First-principles data

With TM, we obtain for Sn2Ge3S2Se3 (0 1 0) (Cm, no. 8) (d_slab = 7.9 Å) (remark: doubtful: it includes the strain energy of another functional's geometry) a specific surface energy of 0.25 J m-2. With DFT-PBEsol, we obtain for Zr_Y (14-fold site) in Y6PtIn2 (P-62m, no. 189) (site fraction 1/18) a mean density of states in a window of roughly ±0.4 eV centred on EF of 1.320 states/eV per atom.